DFT results

| Compound | Symmetry | Case | Theory | Remark | Result |
|---|---|---|---|---|---|
| (11-20) zinc silicon nitride surface | R-3m | 8.5 Å thin film | RPBE | - | electron affinity 3.25 eV |
| Sn2Cd3Ag3 | Pmm2 | - | GGA-PBEsol | - | bulk modulus 68 GPa |
| (110) CoFeO2 surface | P4/mmm | 8.5 Å thin film | MACE-MPA-0 (machine-learned potential) | not the ground state | surface energy 0.82 J/m2 |
| ZnPtY2 | P4/mmm | neutral O at an interstitial site, 32-atom simulation cell, with respect to the elemental phases | r²SCAN | doubtful: it includes the strain energy of another functional's geometry | formation energy -4.47 eV |
| cubic gadolinium oxide | - | neutral interstitial O, 40-atom supercell | GGA-PBE | - | largest shift of a host atom 0.222 Å |
| (110) α-tungsten disilicide surface | - | 6.8 Å thin film | GGA-PBEsol | - | mean distance to the nearest neighbour 2.530 Å; distance between the film's outermost nuclei 4.625 Å; shortest distance between two atoms 2.500 Å |
| AlInZnS4 | R3m | substitutional Sn on the In site, 1 out of 4 | GGA-PBE | doubtful: the moment doesn't fit the electron count, so bands are partly filled on this k-mesh | net spin moment of the cell 0.522 μB; largest spin moment on one atom 0.121 μB |
| SnPbO2 | P4mm | 2D sheet, 3 monolayers | HSE06@PBE | - | calculated smallest direct gap 0.962 eV |